DFT results

amorphous InGaZnO4, Ga atom (bonded to 4 O; 3.75 Å from the defect) at an O vacancy (charge +2; the missing O was bonded to 3 In and 1 Ga; nearest metals In at 2.2 Å, Ga at 2.2 Å, In at 2.4 Å, In at 2.9 Å and Zn at 3.5 Å) / LAK on r2SCAN geometries (remark: such values missed their lab check; a learned potential made the glass) / nuclear quadrupole coupling constant C_Q of ⁷¹Ga -11.7 MHz